Simulation summary

Compound, Symmetry, Case, Method, Result
wurtzite AlN, P63mc, "B on Al's site next to Ga on Al's site, charge 0, atom: B with 4 N at 1.66 to 1.69 Å, part of the defect", r2SCAN, ground-state Bader charge of B 2.16 e
4H-silicon carbide, "P63mc, #186", "B–Cl complex (B_Si–Cl_C), 4H polytype, charge 0, on the C site with 4 Si at 1.88 to 1.90 Å and the Si site with 4 C at 1.88 to 1.89 Å, atom: B with 3 C at 1.64 to 1.65 Å, part of the defect", r2SCAN, ground-state Bader charge of B 1.79 e
h-boron nitride, "P63/mmc, #194", "Al–B complex (Al_B–B_N), at the experimental lattice parameters, charge state +2", r2SCAN, "net Bader charge of one boron atom located 1.1 Å from the centre of the defect 1.51 e; avg. Bader charge (2 N sites, 1.7 Å from defect center) -2.25 e; net Bader charge of one boron atom located 2.0 Å from the centre of the defect 1.41 e; net Bader charge of one boron atom located 2.2 Å from the centre of the defect 1.00 e; net Bader charge of one boron atom located 2.6 Å from the centre of the defect 2.22 e; net Bader charge of one nitrogen atom located 2.6 Å from the centre of the defect -2.23 e"
Ti5Si3, P63/mcm, "B trapped at a vacancy of Si, B next to 9 Ti", r2SCAN, net Bader charge of boron -1.96 e; B Bader volume 17.1 Å3